r²SCAN gives the O atom (of those within 4 Å) whose 1s level changes most at an O vacancy (charge 0) in amorphous InGaZnO4 (cooled at 3 K/ps) (remark: such values missed their lab check; a learned potential made the glass; some sites may ionize in a larger cell; some sites include a lasting rearrangement of the glass) a size of the quadrupole coupling C_Q of ¹⁷O (mean over 27 sites) of 3.82 MHz, a size of the quadrupole coupling C_Q of ¹⁷O (lowest of 27 sites) of 1.46 MHz, a size of the quadrupole coupling C_Q of ¹⁷O (highest of 27 sites) of 5.67 MHz, a scatter (1σ) of the size of the quadrupole coupling C_Q of ¹⁷O (over 27 sites) of 1.18 MHz, a size of the quadrupole coupling C_Q of ¹⁷O (mean over the 3 sites where it's bonded to 2 Ga and 2 Zn) of 2.50 MHz and a size of the quadrupole coupling C_Q of ¹⁷O (mean over the 6 sites where it's bonded to 1 In, 1 Ga and 1 Zn) of 4.39 MHz.